Simulation summary

C9H6AuClN3PS3 (P-1, triclinic), at 6 GPa | HSE06+D3 | calculated energy gap: 3.5 eV
Cd3Zn3S2Se4 (Pm, monoclinic) | PBEsol | heat of formation: -0.6 eV per atom
MgIn2AlSn2 (Ibam) | r2SCAN (remark: doubtful) | DOS near EF (about ±0.4 eV): 0.302 states/eV per atom
Ti-Ga compound Ti3Ga5 (Pmmm, orthorhombic) | PBEsol | average volume per atom: 15 Å3/atom
lead diselenide (Pbcn, orthorhombic) | GFN1-xTB (tight binding) | average volume per atom: 27 Å3/atom
Ag3TeSe3Br (R3m) | PBEsol | average volume per atom: 27 Å3/atom
iron diboride (P6/mmm, hexagonal), using the TaB2 cell parameters | PBEsol (remark: without LO-TO splitting) | highest phonon wavenumber at q = 0 (without LO–TO splitting): 498 1/cm
B8 magnesium telluride, +1% uniaxial strain parallel to [1-100] | PBEsol | electron effective mass m*: 0.28 m₀
USbS (I4/mmm, tetragonal) | PBEsol | net magnetic moment μ: 0.9 μB/atom
La2NiGaO6 (lanthanum nickel gallium oxide) (C2/m, monoclinic), collinear AFM, moments changing sign from one (010) plane to the next | HSE06 (remark: doubtful: it includes the strain energy of another functional's geometry) | relative energy E_rel (FM-initialized state taken as zero): -10.66 meV per Ni atom
Ta-Hg compound TaHg5 (P4/mmm, tetragonal), using the TaAu5 cell parameters | PBEsol | DOS near EF (about ±0.2 eV): 0.505 states/eV per atom
Pd-Co-In compound Pd2Co3In3 (P-62m, hexagonal) | r2SCAN | heat of formation: 0.0 eV per atom
Mg3ZnSeTe3 (P3m1, trigonal) | PET-OMat-S (machine-learned potential) | bulk modulus: 38 GPa
In3Al3As5Sb (P3m1, trigonal) | PBEsol | heat of formation: -0.2 eV per atom
Ru-Pt compound Ru5Pt3 (C2/m, monoclinic) | r2SCAN | calculated energy gap: 0.0 eV
Ir-Rh-Co-Cu compound IrRhCoCu (P3m1, trigonal), ↑↑↓↓ spin order | PBEsol (remark: doubtful) | total energy relative to the calculation initialised with parallel magnetic moments: 194.7 meV per Co atom
KHSe (P2_1/m, monoclinic) | BEEF-vdW (remark: doubtful: it relaxed to a cell whose proportions differ from the given one's by over 8%) | softest optical mode frequency at q = 0 (negative if unstable): 39.74 1/cm
SnC2O4 (C2/c), -1.5% biaxial strain in the (001) plane, other dimensions held | rev-vdW-DF2 | calculated direct gap Eg,dir: 2.455 eV
Sr2B2SiO7 (P-42_1m, tetragonal) | SCAN (remark: doubtful) | hole effective mass (harmonic mean over directions): 5.059 m₀
MnIrO4 (P21), on the lattice of MnCoO4 | rVV10 | ⟨dNN⟩: 1.925 Å | average Ir-site bond length (6 nearest neighbors): 2.021 Å
Mo-Co-Ti compound MoCo2Ti (I4/mmm, tetragonal), at 10 GPa | WC | DOS near EF (about ±0.2 eV): 1.075 states/eV per atom | mean carrier speed at the Fermi energy: 3.474 10⁵ m/s
BaAg2SiS3Se (Cmc2_1, orthorhombic) | HISS | calculated energy gap: 2.3 eV
Hf-Fe-Co compound Hf2FeCo6 (C2/m, monoclinic), (010) biaxial strain, ε = +1% | PBEsol | lattice parameter a: 4.681 Å | lattice parameter b: 7.957 Å | unit-cell edge length c: 6.244 Å | density: 11.39 g/cm3 | ⟨dNN⟩: 2.422 Å | min. Fe–1NN distance: 2.308 Å
Ni2CuGa (P4/mmm) | WC (remark: doubtful) | mean carrier speed at the Fermi energy: 4.012 10⁵ m/s